{"formula": "Au3Mg2Cu2", "sg": "I4mm", "xc": "HSE", "remark": "doubtful: it includes the strain energy of another functional's geometry", "ΔH_mix relative to Au₃Mg₄ (I4/mmm) and Au₃Cu₄ (I4/mmm) [meV per atom]": -44.62}